Simulation summary

We ran PET-MAD-S 1.6 (machine-learned potential) on Hf₄PdGa (I422) and found that its shear modulus (Hill average) is 43.76 GPa, its Young's modulus (Hill average) is 117.1 GPa, its elastic constant C11 is 183.6 GPa, its elastic constant C12 is 106.9 GPa, its elastic constant C13 is 73.67 GPa and its elastic constant C33 is 210.4 GPa. We ran PBEsol+D3(BJ) on CsMg₄P₂As (P4/mmm) and found that its theoretical band gap is 0.99 eV. We ran MACE-MPA-0 (machine-learned potential) on Pb₄Zn₂SnTe₇ (R3m) and found that its energy of formation is -0.33 eV per atom. We ran MS0 on InAl4P5 (R3m) and found that its theoretical band gap is 1.59 eV. When Al₂In₂P₂AsSb (P1) is calculated with r2SCAN, the energy of formation is -0.45 eV per atom. We ran PBEsol on RhSn (P6₃/mmc) (remark: doubtful) and found that its Drude plasma energy (along c) is 4.133 eV and its resistivity times mean free path, ρλ (along c) is 22.79 10⁻¹⁶ Ω m². When Y₃PS₂ (P-3m1) is calculated with PET-OMat-S (machine-learned potential), the shear modulus (Hill average) is 47.67 GPa, the Young's modulus (Hill average) is 121.1 GPa, the elastic constant C11 is 149.7 GPa, the elastic constant C12 is 47.35 GPa, the elastic constant C13 is 67.35 GPa and the elastic constant C33 is 125.7 GPa. When Ta₂NbV₃C₃ (P3m1) is calculated with mBEEF (remark: doubtful: it includes the strain energy of another functional's geometry), the energy of formation is -0.50 eV per atom.